DFT results

Compound	Method	Remark	Total energy with respect to the C2221 structure [meV atom⁻¹]
α-quartz SiO2	r²SCAN	doubtful: it includes the strain energy of another functional's geometry	-5.83